DFT results

r2SCAN run on LaSF (space group P4/nmm), (211) surface finished: surface energy = 0.8 J/m²
r2SCAN run on Bi8Ti16O43 (space group P1), (010) surface finished: surface energy = 0.9 J/m²
r2SCAN run on Ho2ScNi2 (space group R-3), (0001) surface, no spin finished: surface energy = 1.2 J/m²
r2SCAN run on rock salt YP (100) finished: surface energy = 0.8 J/m²